Q: What does r2SCAN+rVV10 with HSE06 band edges give for phosphorus replacing silicon in stannite Cu$_2$HgSiTe$_4$ (I$\bar{4}$2m, No. 121)?
A: The ε(0/1+) − E$_v$ is 0.58 eV and the E$_c$ − ε(0/1+) is 0.26 eV.

Task: estimate the HSE06 result for a (20$\bar{1}$) slab of Cu$_2$MgIn$_2$S$_5$ (Cm, No. 8) (terminated by a half layer of Cu over S, from the bulk band edges).
Answer: ionisation energy 6.48 eV

Q: What does r2SCAN+rVV10 give for a (10$\bar{1}$2) slab of Ni$_2$RhTe$_6$ (P$\bar{3}$1m, No. 162) (terminated by a half layer of Te over Ni, 2 Te and Rh)?
A: The half the trace of the surface stress tensor (tensile positive) is -0.1 N/m.

Q: What does r2SCAN give for a (001) slab of La$_{15}$GdO$_{24}$ (C2, No. 5) (terminated by LaO$_3$ over 2 La, from the bulk band edges)?
A: The ionisation energy is 4.44 eV.